Task: estimate the LAK result for monoclinic La$_{4}$FeRuRh$_{2}$Ge$_{8}$ (space group Cm) (remark: doubtful: it includes the strain energy of another functional's geometry).
Answer: enthalpy of mixing ΔH$_{mix}$ from the Amm2 end members La$_{2}$FeRhGe$_{4}$ and La$_{2}$RuRhGe$_{4}$ -1.439 meV atom⁻¹